compound	symmetry	functional	remark	result
TaRh5	Cmmm	PET-OMat-S (machine-learned potential)	-	Voigt–Reuss–Hill shear modulus 126.7 GPa; Hill-averaged Young's modulus 323.6 GPa; ν$_H$ 0.277; longitudinal sound speed in the polycrystalline material 5.578 km/s; transverse wave speed c$_T$ in a polycrystalline solid 3.099 km/s; θ$_D$ from the mean sound velocity 420.6 K
WTa$_5$Ti$_2$	P$\bar{4}$m2, tetragonal	EAM (force field)	-	Voigt–Reuss–Hill shear modulus 60.37 GPa; Hill-averaged Young's modulus 161.5 GPa; elastic modulus C$_{11}$ 318.1 GPa; elastic modulus C$_{12}$ 99.70 GPa; elastic modulus C$_{13}$ 93.06 GPa; elastic modulus C$_{33}$ 285.3 GPa
HfZr$_2$S$_3$Se$_3$	Cm, monoclinic	PET-OMat-S+D3(BJ) (machine-learned potential)	-	Voigt–Reuss–Hill shear modulus 27.60 GPa; Hill-averaged Young's modulus 67.54 GPa; ν$_H$ 0.223
CaMgPH	P6$_3$mc, hexagonal	MACE-MPA-0 (machine-learned potential)	-	Voigt–Reuss–Hill shear modulus 34.67 GPa; Hill-averaged Young's modulus 85.88 GPa; elastic modulus C$_{11}$ 103.5 GPa; elastic modulus C$_{12}$ 42.12 GPa; elastic modulus C$_{13}$ 30.73 GPa; elastic modulus C$_{33}$ 83.57 GPa
Hf2ZrTiN4	Pmmm	PET-OMat-S (machine-learned potential)	-	Voigt–Reuss–Hill shear modulus 137.8 GPa; Hill-averaged Young's modulus 349.4 GPa; ν$_H$ 0.268; longitudinal sound speed in the polycrystalline material 6.549 km/s; transverse wave speed c$_T$ in a polycrystalline solid 3.690 km/s; θ$_D$ from the mean sound velocity 544.3 K
CrPtF$_6$	P$\bar{1}$, triclinic	r2SCAN	-	Voigt–Reuss–Hill shear modulus 29.55 GPa; Hill-averaged Young's modulus 73.84 GPa; frequency of the highest optical mode at Γ in the computed cell 618.6 cm⁻¹; largest on-site spin moment 2.446 μ_B; ν$_H$ 0.249; longitudinal sound speed in the polycrystalline material 3.800 km/s
Hf$_2$NiSi$_2$	C2/m, monoclinic	PET-OMat-S (machine-learned potential)	-	Voigt–Reuss–Hill shear modulus 95.61 GPa; Hill-averaged Young's modulus 240.6 GPa; ν$_H$ 0.258; longitudinal sound speed in the polycrystalline material 5.410 km/s; transverse wave speed c$_T$ in a polycrystalline solid 3.088 km/s; θ$_D$ from the mean sound velocity 408.6 K
K$_3$BrI$_2$	Imm2, orthorhombic	PET-OMat-S (machine-learned potential)	-	Voigt–Reuss–Hill shear modulus 0.84 GPa; Hill-averaged Young's modulus 2.44 GPa; ν$_H$ 0.446; longitudinal sound speed in the polycrystalline material 2.032 km/s; transverse wave speed c$_T$ in a polycrystalline solid 0.634 km/s; θ$_D$ from the mean sound velocity 55.09 K
LuHBrI	P-3m1	rev-vdW-DF2	-	Voigt–Reuss–Hill shear modulus 17.53 GPa; Hill-averaged Young's modulus 43.73 GPa; elastic modulus C$_{11}$ 96.51 GPa; elastic modulus C$_{12}$ 23.95 GPa; elastic modulus C$_{13}$ 7.30 GPa
WMnPb₂O₆	P2₁/c, #14	PBEsol	not the ground state	Voigt–Reuss–Hill shear modulus 34.82 GPa; Hill-averaged Young's modulus 96.21 GPa; largest on-site spin moment 4.182 μ_B; ν$_H$ 0.382; longitudinal sound speed in the polycrystalline material 4.344 km/s; transverse wave speed c$_T$ in a polycrystalline solid 1.901 km/s
Ru3Cu4	R3m	PET-OMat-S (machine-learned potential)	-	Voigt–Reuss–Hill shear modulus 81.87 GPa; Hill-averaged Young's modulus 214.6 GPa; elastic modulus C$_{11}$ 341.8 GPa; elastic modulus C$_{12}$ 136.1 GPa; elastic modulus C$_{13}$ 112.9 GPa; elastic modulus C$_{33}$ 298.0 GPa
Ba$_2$TaPbO$_6$	P4/mmm, tetragonal	MACE-MPA-0 (machine-learned potential)	-	Voigt–Reuss–Hill shear modulus 55.68 GPa; Hill-averaged Young's modulus 143.6 GPa; elastic modulus C$_{11}$ 227.9 GPa; elastic modulus C$_{12}$ 64.61 GPa; elastic modulus C$_{13}$ 63.34 GPa; elastic modulus C$_{33}$ 187.8 GPa
Pt2GeSi	Pmc21	MACE-MPA-0 (machine-learned potential)	-	Voigt–Reuss–Hill shear modulus 52.48 GPa; Hill-averaged Young's modulus 142.5 GPa; ν$_H$ 0.357; longitudinal sound speed in the polycrystalline material 4.303 km/s; transverse wave speed c$_T$ in a polycrystalline solid 2.028 km/s; θ$_D$ from the mean sound velocity 269.8 K
CoNi$_4$	I4/m, tetragonal	PBEsol	-	Voigt–Reuss–Hill shear modulus 115.2 GPa; Hill-averaged Young's modulus 296.8 GPa; elastic modulus C$_{11}$ 360.1 GPa; elastic modulus C$_{12}$ 154.2 GPa; elastic modulus C$_{13}$ 185.4 GPa; elastic modulus C$_{33}$ 327.3 GPa
Hf3MoN3	R3m	PET-MAD-S 1.6 (machine-learned potential)	-	Voigt–Reuss–Hill shear modulus 98.05 GPa; Hill-averaged Young's modulus 253.8 GPa; elastic modulus C$_{11}$ 323.0 GPa; elastic modulus C$_{12}$ 131.2 GPa; elastic modulus C$_{13}$ 146.3 GPa; elastic modulus C$_{33}$ 359.2 GPa
TiAuIn$_2$	P4/mmm, tetragonal	MACE-MPA-0 (machine-learned potential)	-	Voigt–Reuss–Hill shear modulus 36.43 GPa; Hill-averaged Young's modulus 96.15 GPa; elastic modulus C$_{11}$ 127.0 GPa; elastic modulus C$_{12}$ 59.09 GPa; elastic modulus C$_{13}$ 74.47 GPa; elastic modulus C$_{33}$ 132.9 GPa